HSE06 gives CuLaBaS3 [Cmcm] a calculated band-gap energy of 2.3 eV.
When unstrained GaN (zincblende, F-43m) is measured, the band gap is 3.23 eV (298 K). TM predicts that beta-gallium mononitride (under uniaxial strain of +1.5% in the [111] direction) has a calculated band-gap energy of 1.6 eV.